Computed values

| compound | symmetry | method | QSGW direct band gap [eV] |
|---|---|---|---|
| Bi<sub>2</sub>ZnTiO<sub>6</sub> (bismuth zinc titanium oxide) | I4mm, No. 107 | QSGW | 4.66 |